When the band of the C-C stretch of CH bonded to two C and Ru (mixed with the bend of CH bonded to two C and Ru; the higher in wavenumber of 2 such; one mode per cell) at the reacting site before the step C5H5* + H* → CpH (earlier: CpH dissociates at a bond to H) on Ru(0001) (clean) (lateral cell size 1.0 nm²) is calculated with PBEsol, the mean length of the bonds involved in the stretch is 1.457 angstrom.